Computed values

Q: What does LDA give for MnAuAg(110) [I4mm] (slab thickness = 4.7 Å)?
A: The magnetization M is 1.4 Bohr magnetons per atom.

Task: estimate the r²SCAN result for a germanium-for-antimony substitution (Ge(Sb)) (site 2 of 2) in RbKSb₂S₄ [C2, monoclinic] (1 in 8).
Answer: substitution energy E$_{sub}$ 0.7 eV

Task: estimate the HSE06 result for S substituting for Te in Zn3Se2Te [P63mc] (25% S).
Answer: computed largest energy gap near the Fermi level 1.457 eV and computed HOMO-LUMO gap 1.457 eV

Q: What does r²SCAN give for a Hg atom occupying a Cd lattice site (HgCd) (site 1 of 4) in Cd$_{2}$Zn$_{2}$S$_{3}$Se [R3m] (1 in every 12 substituted)?
A: The unit cell dimension a is 4.004 Å, the unit cell dimension c is 80.10 Å, the average distance from the dopant site to its 4 nearest neighbors is 2.542 Å and the ΔV$_{atom}$/V$_{atom}$ is 0.100 %.

Q: What does r2SCAN+D3(BJ) give for Ga4SeS3 [Cm]?
A: The ρ is 4.230 g/cm³, the mean nearest-neighbour distance is 2.344 Å, the unit cell dimension a is 15.82 Å, the unit-cell edge length b is 3.625 Å, the unit cell dimension c is 6.271 Å and the β (conventional cell) is 97.54 deg.

Task: estimate the OFR2 result for a neutral Mo vacancy defect (VMo) in Ti$_{2}$MoSi$_{2}$ [P4/mbm] (supercell size: 40 atoms).
Answer: average DOS within approximately ±0.4 eV of the Fermi level 0.517 states/eV per atom

Task: estimate the PBEsol+U+SOC result for a Sc atom occupying a Np lattice site (ScNp) in a sheet of NpSeO$_{5}$ (1 in every 4 substituted).
Answer: total magnetic moment per cell 0.000 Bohr magnetons and maximum local spin moment 0.001 Bohr magnetons

Task: estimate the r2SCAN+rVV10 result for Rh$_{2}$ZnIn$_{5}$ [P4$_{2}$/m].
Answer: average DOS within approximately ±0.4 eV of the Fermi level 0.306 states/eV per atom